gaseous InCl2(PH3), name: dichloro(phosphine)indium | G0W0@ωB97X-D3(BJ)//ωB97X-D3(BJ) (remark: not checked against measurements) | binding energy of occupied level 7 (counted from the highest, with levels of like energy grouped): 12.0 eV | binding energy of occupied level 8 (counted from the highest, with levels of like energy grouped): 12.1 eV | binding energy of occupied level 9 (counted from the highest, with levels of like energy grouped): 14.1 eV | binding energy of occupied level 10 (counted from the highest, with levels of like energy grouped): 14.6 eV | binding energy of occupied level 11 (counted from the highest, with levels of like energy grouped): 15.4 eV | binding energy of occupied level 12 (counted from the highest, with levels of like energy grouped): 15.4 eV
gaseous HfEt(NMe2)3, name: tris(dimethylamido)(ethyl)hafnium | G0W0@ωB97X-D3(BJ)//ωB97X-D3(BJ) (remark: not checked against measurements) | binding energy of occupied level 7 (counted from the highest, with levels of like energy grouped): 13.0 eV | binding energy of occupied level 8 (counted from the highest, with levels of like energy grouped): 13.8 eV | binding energy of occupied level 9 (counted from the highest, with levels of like energy grouped): 14.4 eV | binding energy of occupied level 10 (counted from the highest, with levels of like energy grouped): 15.0 eV | binding energy of occupied level 11 (counted from the highest, with levels of like energy grouped): 15.4 eV | binding energy of occupied level 12 (counted from the highest, with levels of like energy grouped): 16.0 eV